According to DFT (r2SCAN), the (111) surface plane of BiCu16Zn8Si7Te31I in Cm, monoclinic (remark: may be polar) has a surface energy of 0.34 J/m2. According to the study of doping limits (r2SCAN, against HSE06's band edges), AgCuHgSiSe4 in I-4, tetragonal has a n-type doping limit below the conduction-band bottom of 0.08 eV and a p-type doping limit above the valence-band top of 0.47 eV. At the r2SCAN0 level, Ca2BN2H in I4/mmm shows a theoretical least direct gap of 4.86 eV, a density of 2.68 g/cm³ and an energy above competing phases of 292 meV/atom. When Ca2BN2H (orthorhombic, Pnma) is measured, the density is 2.365 g/cm³ (calculated from X-ray cell). At the r2SCAN+rVV10 level, Rb3Sr2TaO6 in C2/m shows a bulk modulus of 77 GPa.